Simulation summary

Compound, System, Theory, Remark, "log10 of the equilibrium fractional coverage of the molecular (non-dissociated) precursor state at 250 °C, ignoring its reactions"
non-crystalline HfO2 with 6.7 surface OH groups per square nanometer, "methoxo(methyl)bis(methylcyclopentadienyl)hafnium adsorbed on a full inhibitor layer of butylphosphonic acid (bound by BuPO3H2 + OH* → PC4H10O3* + H2O; 3.3 per nm²), 10 Pa gas pressure, 1.19 nm² cell", transition-state theory on HSE06-D3(BJ)//r²SCAN+rVV10, not checked against measurements; one patch of a glass that a learned potential made; with estimated vibrations, -6.8